{"formula": "amorphous In-Ga-Zn oxide (In:Ga:Zn = 4:1:1)", "case": "O atom (bonded to 4 In; 3.19 Å from the defect) at an O vacancy holding one H (charge +1; as H on metal; the missing O was bonded to 2 In, 1 Ga and 1 Zn; nearest metals Ga at 1.9 Å, In at 2.3 Å, Zn at 2.5 Å, In at 2.7 Å and In at 3.9 Å)", "xc": "DFT (r2SCAN)", "remark": "such values missed their lab check; a learned potential made the glass", "quadrupole coupling C_Q of ¹⁷O [MHz]": 1.99, "field-gradient asymmetry η": 0.45}
{"formula": "YAG (yttrium aluminum garnet)", "sg": "#230", "case": "Ag on the Y site (Ag_Y)", "xc": "G0W0 from r²SCAN + r²SCAN relaxation energies", "remark": "less sure for a partly filled d or f shell; the host's gap may be too narrow; not converged with the cell's size; not checked against measurements", "transition level above valence band (0/-1) [eV]": 2.02, "transition level above valence band (-1/-2) [eV]": 3.23}